Simulation summary

1. orthorhombic-I hafnium oxide in Pbca, +2% uniaxial strain along [100]: r²SCAN longest distance from Hf to its first shell of neighbours 2.206 Å, mean transverse strain -0.459 %
2. Hf3PbO in Cmcm, -1% biaxial strain in the (010) plane: r²SCAN longest distance from Hf to its first shell of neighbours 2.381 Å, strain normal to the (010) plane 1.034 %
3. Hf₂Zr₂Se₇Te in Pm, +1.5% uniaxial strain along [100]: HSE06+D3 longest distance from Hf to its first shell of neighbours 2.874 Å, mean transverse strain -0.270 %
4. HfCoGe in Pnma, +0.5% uniaxial strain along [010]: r²SCAN longest distance from Hf to its first shell of neighbours 3.469 Å, mean transverse strain -0.171 %
5. Y2HfO5 in Cmcm: r²SCAN longest distance from Hf to its first shell of neighbours 2.162 Å
6. HfTaV₂C₄ in C2/m, +1.5% uniaxial strain along [100]: r²SCAN longest distance from Hf to its first shell of neighbours 2.257 Å, mean transverse strain -0.325 %
7. Hf₁₂Te₃S in P1, +3.6% biaxial strain in the (001) plane: r²SCAN longest distance from Hf to its first shell of neighbours 3.711 Å, strain normal to the (001) plane -2.456 %
8. BaHfSb2O8 in C2/m, +1.5% biaxial strain in the (001) plane: HSE06 longest distance from Hf to its first shell of neighbours 2.092 Å, strain normal to the (001) plane -0.841 %
9. HfPtS₄ in P1, at 3 GPa: r²SCAN+D3(BJ) longest distance from Hf to its first shell of neighbours 2.580 Å, change in volume -6.939 %
10. HfTiMo2Si4 in Pmm2, at 3 GPa: r²SCAN longest distance from Hf to its first shell of neighbours 3.161 Å, change in volume -1.813 %
11. HfTiCr4 in Pmma, -1.5% uniaxial strain along [100]: r²SCAN longest distance from Hf to its first shell of neighbours 3.016 Å, mean transverse strain 0.512 %
12. HfTiAu₂ in C2/m, +1.2% uniaxial strain along [100]: r²SCAN longest distance from Hf to its first shell of neighbours 3.820 Å, mean transverse strain -0.390 %